Simulation summary

SrMgRhSn2 (P4/nmm) / r²SCAN / enthalpy of formation -0.6 eV/atom
EuReO4 (Cmcm) / r²SCAN / DOS at the Fermi level (SOC included) 0.83 per eV per atom